{"compound": "V2MoCr", "space_group": "Fm-3m", "system": "neutral V-on-Cr antisite, 32-atom cell, from the pure elements", "method": "MACE-MPA-0 (machine-learned potential)", "formation energy [eV]": 0.04}
{"compound": "monoclinic Ni₃TlO₆", "space_group": "C2/m", "method": "DFT (r2SCAN)", "average DOS within approximately ±0.2 eV of the Fermi level [states/eV per atom]": 0.742, "isotropic shear modulus μ (Hill approximation) [GPa]": 29.98, "aggregate Young's modulus Y (VRH) [GPa]": 78.59, "νH": 0.311, "longitudinal wave velocity of the polycrystalline aggregate [km/s]": 4.282, "aggregate shear-wave velocity VS [km/s]": 2.244}
{"compound": "tetragonal InCuPd₂", "space_group": "I4/mmm", "system": "(100) surface plane, 6.1 Å film", "method": "DFT (r2SCAN)", "mean NN distance [angstrom]": 2.667, "film thickness t from the outermost nuclear positions [angstrom]": 4.380, "smallest interatomic separation [angstrom]": 2.635}
{"compound": "tetragonal Ti₂Zr₃Mg", "space_group": "P4/mmm", "system": "(110) surface plane, 4.3 Å film", "method": "DFT (r2SCAN)", "surface formation energy [J/m²]": 1.44}
{"compound": "trigonal silver aluminum sulfide", "space_group": "P3m1", "system": "mercury replacing silver, 1 in 9", "lab value": "undoped AgAlS2 (chalcopyrite, I-42d): band gap 3.13 eV", "method": "AM05", "calculated widest band gap in the vicinity of the Fermi level [eV]": 0.964, "calculated E_LUMO − E_HOMO [eV]": 0.000}
{"compound": "rhombohedral LuNaSe₂", "space_group": "R3̄m", "system": "(112̄0) surface plane, 10.0 Å film", "method": "HSE12", "ionization potential (IP) [eV]": 5.40}
{"compound": "tetragonal Zn₂Rh₃Mo", "space_group": "P4/mmm", "method": "hybrid DFT (HSE06)", "average DOS within approximately ±0.2 eV of the Fermi level [states/eV per atom]": 0.448}
{"compound": "hexagonal AuAgBa₂As₂", "space_group": "P6̄m2", "system": "neutral silver vacancy, 24-atom cell", "method": "hybrid DFT (HSE06)", "average DOS within approximately ±0.4 eV of the Fermi level [states/eV per atom]": 0.177}
{"compound": "monoclinic CuAgCo₂", "space_group": "Cm", "method": "DFT (r2SCAN)", "length of lattice vector a [angstrom]": 4.532, "b [angstrom]": 2.616, "unit cell dimension c [angstrom]": 8.694}
{"compound": "Cd2SeTe", "space_group": "Cm", "system": "(010) surface, 6.7 Å film", "method": "HISS", "calculated bandgap [eV]": 2.74}
{"compound": "wurtzite-derived beryllium silicon nitride", "system": "(010) surface plane, 5.7 Å film", "method": "hybrid DFT (HSE06)", "ionization potential (IP) [eV]": 7.43}
{"compound": "rhombohedral Zn₄CdSeTe₄", "space_group": "R3m", "method": "DFT (PBEsol)", "lowest zone-center optical phonon frequency (negative if imaginary) [cm⁻¹]": 25.72}
{"compound": "orthorhombic TiScN", "space_group": "Pnma", "method": "DFT (PBEsol)", "ΔHf [eV per atom]": -1.35}
{"compound": "orthorhombic copper zinc silicon selenide", "space_group": "Pmn2₁", "system": "germanium replacing copper, 1 in 8", "method": "DFT (r2SCAN)", "length of lattice vector a [angstrom]": 7.672, "b [angstrom]": 6.897, "unit cell dimension c [angstrom]": 6.532, "change in average atomic volume [%]": 2.238}
{"compound": "monoclinic Au₂RhSr₈", "space_group": "C2/m", "method": "DFT (PBEsol)", "cell volume per atom [Å³/atom]": 39.3}
{"compound": "tetragonal ScY₃La₁₂", "space_group": "P4/mmm", "system": "neutral lanthanum interstitial, 32-atom cell", "method": "DFT (PBEsol)", "average DOS within approximately ±0.4 eV of the Fermi level [states/eV per atom]": 1.410}
{"compound": "monoclinic Ni₈PtPdCo₂", "space_group": "C2/m", "method": "DFT (r2SCAN)", "ΔHf [eV per atom]": -0.01}
{"compound": "Pb2SnS3", "space_group": "Imm2", "system": "(010) surface, 8.8 Å film", "method": "DFT (r2SCAN)", "surface formation energy [J/m²]": 0.28}
{"compound": "tetragonal La₂Sr", "space_group": "I4/mmm", "method": "OFR2", "remark": "doubtful: it includes the strain energy of another functional's geometry", "ΔHf [eV per atom]": 0.08}
{"compound": "tetragonal BiRh₄Mg₅", "space_group": "P4/mmm", "system": "nickel replacing rhodium (14-fold site), 1 in 16", "method": "DFT (r2SCAN)", "average DOS within approximately ±0.4 eV of the Fermi level [states/eV per atom]": 0.455}
{"compound": "tetragonal AlPt₂MgBa", "space_group": "I4̄m2", "system": "(100) surface plane, 4.3 Å film", "method": "hybrid DFT (HSE06)", "remark": "doubtful", "average DOS within approximately ±0.2 eV of the Fermi level [states/eV per atom]": 0.456}
{"compound": "orthorhombic GaZn₂LaGe", "space_group": "Imm2", "system": "(010) surface plane, 6.4 Å film", "method": "DFT (LDA)", "calculated bandgap [eV]": 0.00}
{"compound": "trigonal IrZr₃Hf₃Sb₂", "space_group": "P31m", "method": "DFT (r2SCAN)", "average DOS within approximately ±0.4 eV of the Fermi level [states/eV per atom]": 0.677}
{"compound": "tetragonal aluminum monoxycarbide", "space_group": "I4̄2d", "system": "neutral hydrogen in an interstitial position, 32-atom cell", "method": "hybrid DFT (HSE06)", "calculated widest band gap in the vicinity of the Fermi level [eV]": 2.636, "calculated E_LUMO − E_HOMO [eV]": 0.000}